Simulation summary

| crystal | method | remark | n-type Schottky barrier height [eV] | p-type Schottky barrier height [eV] |
|---|---|---|---|---|
| Ca5Si3/Si(111), with Ga segregation | r2SCAN with HSE06 band edges | this method failed its lab check | 0.74 | 0.38 |